r2SCAN gives the chlorine-on-oxygen substitutional defect in InGaZnO4 (amorphous, 3 K/ps cooling) (remark: a learned potential made the glass; not checked against measurements; some of its traps are shallow in r2SCAN, and may ionise in a larger cell) a standard deviation over sites of the transition level (+1/-1) of 0.10 eV.